| Compound | Symmetry | System | Functional | In-As bond length (most elongated bond) under a biaxial strain of 0% [Å] | In-As bond length (most elongated bond) under a biaxial strain of 0.8% [Å] | In-As bond length (most elongated bond) under a biaxial strain of 2% [Å] | In-As bond length (most elongated bond) under a biaxial strain of 4% [Å] | In-As bond length (most elongated bond) under a biaxial strain of 6% [Å] | In-As bond length (most elongated bond) under a biaxial strain of 8% [Å] |
|---|---|---|---|---|---|---|---|---|---|
| indium monoarsenide | F$\bar{4}$3m | biaxial tension, ε$_{xx}$ = ε$_{yy}$, σ$_{zz}$ = 0, z ⊥ (100) | r²SCAN | 2.646 | 2.652 | 2.662 | 2.678 | 2.695 | 2.712 |